At the r2SCAN meta-GGA level, Ca4Pd2Ag [Cm] shows an average atomic basin volume of calcium from Bader analysis of 17.4 Å³, an average atomic basin volume of palladium from Bader analysis of 40.0 Å³ and an average atomic basin volume of silver from Bader analysis of 42.4 Å³.
At the r2SCAN meta-GGA level, Zr2NiGe [P21/m] shows an average atomic basin volume of zirconium from Bader analysis of 15.2 Å³, an average atomic basin volume of nickel from Bader analysis of 18.9 Å³ and an average atomic basin volume of germanium from Bader analysis of 22.3 Å³.
According to r2SCAN+rVV10, BiTlGeS4 [No. 14] has an average atomic basin volume of thallium from Bader analysis of 30.1 Å³, an average atomic basin volume of bismuth from Bader analysis of 21.9 Å³, an average atomic basin volume of germanium from Bader analysis of 12.1 Å³ and an average atomic basin volume of sulfur from Bader analysis of 28.6 Å³.
At the r2SCAN meta-GGA level, IrGa2BiO8 [No. 65] shows an average atomic basin volume of bismuth from Bader analysis of 12.7 Å³, an average atomic basin volume of gallium from Bader analysis of 7.2 Å³, an average atomic basin volume of iridium from Bader analysis of 11.0 Å³ and an average atomic basin volume of oxygen from Bader analysis of 11.9 Å³.
According to r2SCAN meta-GGA, InRh3Ca2 [No. 166] has an average atomic basin volume of calcium from Bader analysis of 13.4 Å³, an average atomic basin volume of rhodium from Bader analysis of 22.8 Å³ and an average atomic basin volume of indium from Bader analysis of 19.6 Å³.
At the r2SCAN meta-GGA level, Rh4Ni5Co [No. 12] shows an average atomic basin volume of cobalt from Bader analysis of 10.3 Å³, an average atomic basin volume of nickel from Bader analysis of 10.6 Å³ and an average atomic basin volume of rhodium from Bader analysis of 14.5 Å³.
According to r2SCAN meta-GGA, GaZn2Sc2 [No. 12] has an average atomic basin volume of scandium from Bader analysis of 12.7 Å³, an average atomic basin volume of zinc from Bader analysis of 22.0 Å³ and an average atomic basin volume of gallium from Bader analysis of 22.1 Å³.
According to r2SCAN+rVV10, SnBi6Te10 [No. 166] has an average atomic basin volume of bismuth from Bader analysis of 27.4 Å³, an average atomic basin volume of tin from Bader analysis of 25.2 Å³ and an average atomic basin volume of tellurium from Bader analysis of 39.9 Å³.
At the r2SCAN meta-GGA level, Sc2HfCu3 [Cmmm] shows an average atomic basin volume of scandium from Bader analysis of 11.5 Å³, an average atomic basin volume of hafnium from Bader analysis of 15.4 Å³ and an average atomic basin volume of copper from Bader analysis of 21.0 Å³.
At the r2SCAN meta-GGA level, Ca2Ni4AlSn3 [P-4m2] shows an average atomic basin volume of calcium from Bader analysis of 14.0 Å³, an average atomic basin volume of nickel from Bader analysis of 19.0 Å³, an average atomic basin volume of aluminum from Bader analysis of 11.9 Å³ and an average atomic basin volume of tin from Bader analysis of 24.3 Å³.
According to r2SCAN+rVV10, C16H20Cl2N4O4 [No. 5] has an average atomic basin volume of carbon from Bader analysis of 9.4 Å³, an average atomic basin volume of hydrogen from Bader analysis of 4.3 Å³, an average atomic basin volume of oxygen from Bader analysis of 16.6 Å³, an average atomic basin volume of nitrogen from Bader analysis of 14.1 Å³ and an average atomic basin volume of chlorine from Bader analysis of 34.2 Å³.
According to r2SCAN meta-GGA, Y8As3PS4 [No. 166] has an average atomic basin volume of yttrium from Bader analysis of 15.4 Å³, an average atomic basin volume of arsenic from Bader analysis of 32.0 Å³, an average atomic basin volume of phosphorus from Bader analysis of 30.5 Å³ and an average atomic basin volume of sulfur from Bader analysis of 28.5 Å³.
At the r2SCAN+rVV10 level, C12H14F3NO4SSn [No. 2] shows an average atomic basin volume of fluorine from Bader analysis of 15.3 Å³.
At the r2SCAN+rVV10 level, InSb3Te6 [P21/m] shows an average atomic basin volume of indium from Bader analysis of 22.1 Å³, an average atomic basin volume of antimony from Bader analysis of 26.8 Å³ and an average atomic basin volume of tellurium from Bader analysis of 39.8 Å³.
According to r2SCAN meta-GGA, Zn3Y2Si [No. 25] has an average atomic basin volume of yttrium from Bader analysis of 16.4 Å³, an average atomic basin volume of zinc from Bader analysis of 20.9 Å³ and an average atomic basin volume of silicon from Bader analysis of 24.2 Å³.
At the r2SCAN meta-GGA level, AuAgCu2 [No. 123] shows an average atomic basin volume of copper from Bader analysis of 11.7 Å³, an average atomic basin volume of silver from Bader analysis of 15.6 Å³ and an average atomic basin volume of gold from Bader analysis of 18.8 Å³.
At the r2SCAN meta-GGA level, W4Nb3La7O30 [No. 2] shows an average atomic basin volume of lanthanum from Bader analysis of 17.5 Å³, an average atomic basin volume of niobium from Bader analysis of 9.3 Å³, an average atomic basin volume of tungsten from Bader analysis of 9.0 Å³ and an average atomic basin volume of oxygen from Bader analysis of 13.2 Å³.
At the r2SCAN+rVV10 level, CrTlTe2 [No. 164] shows an average atomic basin volume of thallium from Bader analysis of 30.9 Å³, an average atomic basin volume of chromium from Bader analysis of 12.5 Å³ and an average atomic basin volume of tellurium from Bader analysis of 35.1 Å³.
According to r2SCAN meta-GGA, Na6RuF12 [P-1] has an average atomic basin volume of sodium from Bader analysis of 8.5 Å³, an average atomic basin volume of ruthenium from Bader analysis of 9.3 Å³ and an average atomic basin volume of fluorine from Bader analysis of 16.2 Å³.
According to r2SCAN+U, UBa6O8 [No. 225] has an average atomic basin volume of barium from Bader analysis of 27.0 Å³, an average atomic basin volume of uranium from Bader analysis of 15.5 Å³ and an average atomic basin volume of oxygen from Bader analysis of 18.4 Å³.
According to r2SCAN+rVV10, CoFrS2 [No. 71] has an average atomic basin volume of francium from Bader analysis of 41.0 Å³, an average atomic basin volume of cobalt from Bader analysis of 11.5 Å³ and an average atomic basin volume of sulfur from Bader analysis of 31.1 Å³.
At the r2SCAN meta-GGA level, Ba2ZnV2O8 [P21/c] shows an average atomic basin volume of barium from Bader analysis of 23.7 Å³, an average atomic basin volume of zinc from Bader analysis of 10.6 Å³, an average atomic basin volume of vanadium from Bader analysis of 7.5 Å³ and an average atomic basin volume of oxygen from Bader analysis of 15.6 Å³.
At the r2SCAN meta-GGA level, Mn7GaN2 [P4/mmm] shows an average atomic basin volume of manganese from Bader analysis of 12.5 Å³, an average atomic basin volume of gallium from Bader analysis of 17.9 Å³ and an average atomic basin volume of nitrogen from Bader analysis of 9.6 Å³.
At the r2SCAN meta-GGA level, TiBaO3 [No. 20] shows an average atomic basin volume of barium from Bader analysis of 21.4 Å³, an average atomic basin volume of titanium from Bader analysis of 6.9 Å³ and an average atomic basin volume of oxygen from Bader analysis of 12.8 Å³.
According to r2SCAN meta-GGA, Cm4Zr3TiO14 [No. 166] has a Bader basin volume averaged over Cm sites of 17.0 Å³, an average atomic basin volume of zirconium from Bader analysis of 10.1 Å³, an average atomic basin volume of titanium from Bader analysis of 7.0 Å³ and an average atomic basin volume of oxygen from Bader analysis of 13.6 Å³.
At the r2SCAN meta-GGA level, NbV3C2 [Imma] shows an average atomic basin volume of niobium from Bader analysis of 14.8 Å³, an average atomic basin volume of vanadium from Bader analysis of 11.0 Å³ and an average atomic basin volume of carbon from Bader analysis of 11.7 Å³.
According to r2SCAN+rVV10, BiAl2Sb [No. 122] has an average atomic basin volume of aluminum from Bader analysis of 11.4 Å³, an average atomic basin volume of bismuth from Bader analysis of 50.0 Å³ and an average atomic basin volume of antimony from Bader analysis of 49.0 Å³.
According to r2SCAN meta-GGA, CuRh3La2Ge4 [No. 115] has an average atomic basin volume of lanthanum from Bader analysis of 21.0 Å³, an average atomic basin volume of rhodium from Bader analysis of 20.2 Å³, an average atomic basin volume of copper from Bader analysis of 14.8 Å³ and an average atomic basin volume of germanium from Bader analysis of 17.2 Å³.
According to r2SCAN+U, USr2Cs3O6 [No. 12] has an average atomic basin volume of cesium from Bader analysis of 30.9 Å³, an average atomic basin volume of strontium from Bader analysis of 17.7 Å³, an average atomic basin volume of uranium from Bader analysis of 15.9 Å³ and an average atomic basin volume of oxygen from Bader analysis of 16.5 Å³.
According to r2SCAN meta-GGA, MoCrFe [Imma] has an average atomic basin volume of molybdenum from Bader analysis of 15.4 Å³, an average atomic basin volume of chromium from Bader analysis of 10.9 Å³ and an average atomic basin volume of iron from Bader analysis of 11.8 Å³.
According to r2SCAN meta-GGA, YLa3S4 [No. 65] has an average atomic basin volume of lanthanum from Bader analysis of 22.6 Å³, an average atomic basin volume of yttrium from Bader analysis of 15.8 Å³ and an average atomic basin volume of sulfur from Bader analysis of 27.9 Å³.
At the r2SCAN meta-GGA level, MgPdSn2 [Cmcm] shows an average atomic basin volume of magnesium from Bader analysis of 7.9 Å³, an average atomic basin volume of palladium from Bader analysis of 25.6 Å³ and an average atomic basin volume of tin from Bader analysis of 26.4 Å³.